{"formula": "CsHgSbSe3", "sg": "Cmc21", "xc": "HSEsol", "E_form [eV per atom]": -0.61}
{"formula": "orthorhombic La3RhSb", "sg": "Pnma", "xc": "r2SCAN+rVV10", "E_form [eV per atom]": -0.99}
{"formula": "PdCd8Zn7Sn16Sb32", "sg": "P-4", "xc": "r2SCAN+rVV10", "E_form [eV per atom]": -0.06}
{"formula": "orthorhombic Zr2Cr4Si5", "sg": "Ibam", "xc": "r2SCAN", "E_form [eV per atom]": -0.48}
{"formula": "hexagonal Hf6NiGa2", "sg": "P-62m", "xc": "r2SCAN+rVV10", "E_form [eV per atom]": -0.43}
{"formula": "monoclinic Cd2Si2AsP3", "sg": "C2", "xc": "r2SCANh", "E_form [eV per atom]": -0.28}
{"formula": "monoclinic SrGaTaO5", "sg": "C2/c", "xc": "r2SCAN", "E_form [eV per atom]": -2.95}
{"formula": "hexagonal Zr3Pd3Al2", "sg": "P63/mcm", "xc": "r2SCAN", "E_form [eV per atom]": -0.74}